{"formula": "NiRu2Ga3", "sg": "P4/mmm", "xc": "r2SCAN", "mean Bader basin volume (Ni) [Å³]": 12.3, "mean Bader basin volume (Ru) [Å³]": 16.1, "mean Bader basin volume (Ga) [Å³]": 11.2}
{"formula": "Ta2VIr", "sg": "P42/mmc", "xc": "r2SCAN", "unscreened plasma energy of free electrons [eV]": 3.68, "least unscreened plasma energy over polarisations [eV]": 3.63, "lowest plasmon [eV]": 23.49, "sunlight absorbed by an opaque piece [%]": 36, "daylight through a 10 nm film [%]": 10, "width of hyperbolic range [eV]": 0.00}
{"formula": "BaAg2Bi2", "sg": "I4/mmm", "xc": "r2SCAN+rVV10", "mean interband ε2 from 800 to 2500 nm": 19}
{"formula": "Ni5Cu2SiB2", "sg": "P4/mbm", "xc": "r2SCAN", "states at the Fermi level per eV per atom of its element (Ni 3d)": 0.50, "states at the Fermi level per eV per atom of its element (Cu 3d)": 0.11, "states at the Fermi level per eV per atom of its element (Si 3p)": 0.28, "states at the Fermi level per eV per atom of its element (B 2p)": 0.28}